DFT results

1. a shorted capacitor of wurtzite Al0.67Sc0.33N (0001) between Mo(110) electrodes, 8 cation planes thick, ordered alloy with zigzag chains of the rarer cation, bcc Mo strained to fit the film, single domain, with Ti in place of the metal of the electrode's first plane at its top interface: r²SCAN+rVV10 (remark: not checked against measurements; an interface reacted) difference between the polarities in the two interfaces' mean electron barrier (polarized up minus down) -0.02 eV, voltage on the top electrode that makes both polarities equally stable (to first order) -0.45 V
2. zero-bias junction of FE Hf0.5Zr0.5O2(001) (Pca2_1) with O-terminated IrO2(100) on both sides, 8 cation planes thick, ordered alloy, rutile IrO2 strained to fit the film, abrupt single-domain model, polarization counted from cubic fluorite, with 1 O added for each outermost cation at its top interface: LDA on r²SCAN+rVV10 geometries (remark: not checked against measurements; carriers spilled into the film in r2SCAN+rVV10, so barriers and fields reflect a pinned band edge, not the interface) difference between the polarities in the two interfaces' mean electron barrier (polarized up minus down) 1.45 eV
3. shorted MIM capacitor with a wurtzite Al0.67Sc0.33N(0001) dielectric and Pt(111) electrodes, 8 cation planes thick, ordered alloy with zigzag chains of the rarer cation, fcc Pt strained to fit the film, abrupt single-domain model, with Ru in place of the metal of the electrode's first plane at its top interface: LDA on r²SCAN+rVV10 geometries (remark: not checked against measurements; an electrode reconstructed) difference between the polarities in the two interfaces' mean electron barrier (polarized up minus down) -0.09 eV, energy difference between the polarities (polarized up minus down) 1.39 J/m²
4. metal-ferroelectric-metal stack of (111)-oriented Pca2_1 Hf0.5Zr0.5O2 and Pt(111) electrodes at zero bias, 6 cation planes thick, ordered alloy, fcc Pt strained to fit the film, abrupt single-domain model, polarization counted from cubic fluorite, with Ta in place of all the outermost cations and 1/2 O added for each outermost cation at its top interface: LDA on r²SCAN+rVV10 geometries (remark: not checked against measurements; an electrode reconstructed) difference between the polarities in the two interfaces' mean electron barrier (polarized up minus down) 0.05 eV, energy difference between the polarities (polarized up minus down) -0.01 J/m²
5. a shorted capacitor of polar (Pca21) Hf0.5Zr0.5O2 (111) between Ir(111) electrodes, 6 cation planes thick, ordered alloy, fcc Ir strained to fit the film, abrupt single-domain model, polarization counted from cubic fluorite, with 1 O added for each outermost cation at its top interface: RPBE on r²SCAN+rVV10 geometries (remark: not checked against measurements) difference between the polarities in the two interfaces' mean electron barrier (polarized up minus down) -0.11 eV, energy difference between the polarities (polarized up minus down) -0.86 J/m²
6. zero-bias junction of FE Hf0.5Zr0.5O2(001) (Pca2_1) with O-terminated RuO2(100) on both sides, 8 cation planes thick, ordered alloy, rutile RuO2 strained to fit the film, abrupt single-domain model, polarization counted from cubic fluorite, with 1/2 N added for each outermost cation at its top interface: RPBE on r²SCAN+rVV10 geometries (remark: not checked against measurements; sensitive to spin) difference between the polarities in the two interfaces' mean electron barrier (polarized up minus down) 0.75 eV
7. a shorted capacitor of polar (Pca21) HfO2 (111) between Ru(0001) electrodes, 6 cation planes thick, hcp Ru strained to fit the film, abrupt single-domain model, polarization counted from cubic fluorite, with 1/2 F added for each outermost cation at its top interface: TASK on r²SCAN+rVV10 geometries (remark: not checked against measurements) difference between the polarities in the two interfaces' mean electron barrier (polarized up minus down) -0.27 eV
8. MFM capacitor at V = 0 (film: Pca21 HfO2 (001), both electrodes: Mo (110)), 8 cation planes thick, bcc Mo strained to fit the film, abrupt single-domain model, polarization counted from cubic fluorite, with 1/2 N added for each outermost cation at its top interface: RPBE on r²SCAN+rVV10 geometries (remark: not checked against measurements) difference between the polarities in the two interfaces' mean electron barrier (polarized up minus down) -0.26 eV, energy difference between the polarities (polarized up minus down) -0.01 J/m²
9. a shorted capacitor of wurtzite AlN (0001) between Ti-ended TiN(111) electrodes, 8 cation planes thick, rock-salt TiN strained to fit the film, abrupt single-domain model, with 1/3 N removed for each outermost cation at its top interface: PBEsol on r²SCAN+rVV10 geometries (remark: not checked against measurements; sensitive to spin) difference between the polarities in the two interfaces' mean electron barrier (polarized up minus down) 0.19 eV
10. a shorted capacitor of tetragonal (P4mm) PbZr0.5Ti0.5O3 (001) between Ir-ended IrAl(001) electrodes, 16 cation planes thick, ending in (Zr,Ti)O2 below and PbO above, ordered alloy, CsCl-type IrAl strained to fit the film, abrupt single-domain model: PBEsol on r²SCAN+rVV10 geometries (remark: not checked against measurements; the electrode is strained by up to 5.7%; sensitive to the k-mesh; carriers spilled into the film in r2SCAN+rVV10, so barriers and fields reflect a pinned band edge, not the interface) difference between the polarities in the two interfaces' mean electron barrier (polarized up minus down) 0.55 eV
11. short-circuited metal-ferroelectric-metal capacitor with (001)-oriented Pca21 Hf0.5Zr0.5O2 and RuAl(110) electrodes, 8 cation planes thick, ordered alloy, CsCl-type RuAl strained to fit the film, abrupt single-domain model, polarization counted from cubic fluorite, with 1/2 H added for each outermost cation at its top interface: RPBE on r²SCAN+rVV10 geometries (remark: not checked against measurements) difference between the polarities in the two interfaces' mean electron barrier (polarized up minus down) 0.17 eV, energy difference between the polarities (polarized up minus down) -0.02 J/m²
12. MFM capacitor at V = 0 (film: Pca21 ZrO2 (001), both electrodes: W (110)), 8 cation planes thick, bcc W strained to fit the film, abrupt single-domain model, polarization counted from cubic fluorite, with 1/2 O removed and 1/2 F added for each outermost cation at its top interface: RPBE on r²SCAN+rVV10 geometries (remark: not checked against measurements) difference between the polarities in the two interfaces' mean electron barrier (polarized up minus down) -0.10 eV, energy difference between the polarities (polarized up minus down) 0.02 J/m²
13. MFM capacitor at V = 0 (film: Pca21 HfO2 (001), both electrodes: W (110)), 8 cation planes thick, bcc W strained to fit the film, abrupt single-domain model, polarization counted from cubic fluorite, with 1/2 O removed and 1/2 N added for each outermost cation at its top interface: LDA on r²SCAN+rVV10 geometries (remark: not checked against measurements) difference between the polarities in the two interfaces' mean electron barrier (polarized up minus down) -0.46 eV, energy difference between the polarities (polarized up minus down) 0.04 J/m²
14. tetragonal P4mm PbZr0.5Ti0.5O3(001) ferroelectric capacitor with Ag(001) electrodes under short-circuit boundary conditions, 16 cation planes thick, ending in (Zr,Ti)O2 below and PbO above, ordered alloy, fcc Ag strained to fit the film, single domain: TASK on r²SCAN+rVV10 geometries (remark: not checked against measurements; sensitive to the k-mesh; an interface reacted) difference between the polarities in the two interfaces' mean electron barrier (polarized up minus down) 0.76 eV
15. zero-bias junction of FE Hf0.5Zr0.5O2(001) (Pca2_1) with Ti-terminated TiN(111) on both sides, 8 cation planes thick, ordered alloy, rock-salt TiN strained to fit the film, abrupt single-domain model, polarization counted from cubic fluorite, with La in place of all the outermost cations and 1/2 O removed for each outermost cation at its top interface: PBEsol on r²SCAN+rVV10 geometries (remark: not checked against measurements; sensitive to spin) difference between the polarities in the two interfaces' mean electron barrier (polarized up minus down) -0.12 eV